DFT results

With PBE0-D3(BJ)//ωB97X-D3(BJ), we obtain for SiHCl₂Br → SiHClBr + Cl (gas phase) (remark: not checked against measurements) a ΔE_diss(0 K) of 4.56 eV.
With ωB97M-V//ωB97X-D3(BJ), we obtain for GeOI → GeI + O (gas phase) (remark: not checked against measurements) a ΔE_diss(0 K) of 4.05 eV.